interstitial sulfur beneath the stepped Rh(211) surface, 1.4 S atoms/nm², lowest-energy site within 2.15 Å below the surface
functional: rev-vdW-DF2
remark: a host atom moved far off its site
vertical position of S above the clean surface's outermost atoms: -1.17 Å
shortest S–Rh distance: 2.10 Å
partial charge on S from Bader analysis: -0.18 e